Computed values

ScPdGa4 in Cmcm was studied in DFT-r2SCAN, where its gallium 4p occupation number per atom equals 2.1 and its Ga 4p-band center vs. EF (occupied states) equals -3.86 eV.

C5H6N3NaO7 in P21/m was studied in r2SCAN+rVV10, where its B/G ratio equals 2.57, its longitudinal acoustic velocity equals 4.24 km/s, its sound velocity vT (shear mode) equals 2.15 km/s, its Debye-averaged speed of sound equals 2.41 km/s, its Debye temperature (ΘD) equals 338 K and its lower limit of lattice thermal conductivity equals 1.1 W m-1 K-1.

Within DFT-HSE06, Sr2HoRuO6 in P21/c (remark: 4f levels left out) is found to have a calculated band-gap energy of 2.37 eV.

CsZnBe2F8 in R-3 was studied in DFT-HSE06, where its calculated band-gap energy equals 0.56 eV.

Within r2SCAN+rVV10, CsCeNiS3 in Cmcm is found to have an antiferromagnetic ordering temperature of 26 K, a T_MFA of 51 K, a paramagnetic Curie temperature θp of 29 K, a magnon bandwidth of 43 meV and a maximum magnon velocity of 8.6 km/s.

Zr3Ni4Si2 in P-62m was studied in DFT-r2SCAN, where its bulk elastic modulus equals 170 GPa.

C16H4F10N4 in P-1 was studied in r2SCAN+rVV10, where its mean Bader basin volume V_Bader of C equals 7.6 Å^3, its mean Bader basin volume V_Bader of H equals 5.8 Å^3, its mean Bader basin volume V_Bader of N equals 15.5 Å^3 and its mean Bader basin volume V_Bader of F equals 14.3 Å^3.

C14H9Cl3N2OS in P-1 was studied in r2SCAN with spin–orbit coupling, where its energy separation of the spin-split valence bands equals 0.00 meV, its valence-band spin-splitting coefficient α equals 0.00 eV Å, its conduction-band spin splitting equals 0.00 meV and its CB spin-splitting coefficient α equals 0.00 eV Å.

AgCO3 in C2/c was studied in DFT-r2SCAN, where its E_hull equals 7 meV per atom, its atomisation energy per atom equals 4.72 eV/atom and its mass per unit volume equals 4.78 g cm⁻³.

Within DFT-r2SCAN, Ba5Rh2Au2 in Cmce is found to have a ρλ along the worst axis of 52.0 ×10⁻¹⁶ Ω m².

CaCo2Ga2B in P4/mmm was studied in DFT-r2SCAN, where its total magnetic moment per atom equals 0.00 μB/atom.

Ca2MgRh2 in P4/mbm was studied in DFT-r2SCAN, where its unscreened free-electron (Drude) plasma energy equals 3.20 eV, its lowest plasmon excitation energy equals 7.92 eV, its total solar absorptance of an opaque surface equals 47 %, its T_vis of a 10 nm film equals 28 %, its energy width ΔE of the hyperbolic window equals 0.00 eV and its mean interband ε″ (800–2500 nm) equals 21.

Within DFT-r2SCAN, CaZn6Al in P4/mmm is found to have an orbital-resolved DOS at EF for Ca 3d (eV⁻¹ per Ca atom) of 0.51, an orbital-resolved DOS at EF for Zn 3d (eV⁻¹ per Zn atom) of 0.008 and an orbital-resolved DOS at EF for Al 3p (eV⁻¹ per Al atom) of 0.51.

Within r2SCAN+rVV10, C32H32N2 in P-1 is found to have an E_hull of 135 meV per atom, an atomisation energy per atom of 5.05 eV/atom and a mass per unit volume of 1.33 g cm⁻³.

BaPt2Zn9 in I41/amd was studied in DFT-r2SCAN, where its interband contribution to ε2 at 0.5 eV equals 117, its interband contribution to ε2 at 0.75 eV equals 75, its interband contribution to ε2 at 1 eV equals 48, its interband contribution to ε2 at 1.25 eV equals 29, its interband contribution to ε2 at 1.5 eV equals 27 and its interband contribution to ε2 at 2 eV equals 19.

ScMg3Pd4 in P4/mmm was studied in DFT-r2SCAN (remark: metallic, and in good metals electrons carry most of the heat), where its B/G ratio equals 3.06, its longitudinal acoustic velocity equals 4.71 km/s, its sound velocity vT (shear mode) equals 2.25 km/s, its Debye-averaged speed of sound equals 2.53 km/s, its Debye temperature (ΘD) equals 297 K and its lower limit of lattice thermal conductivity equals 0.80 W m-1 K-1.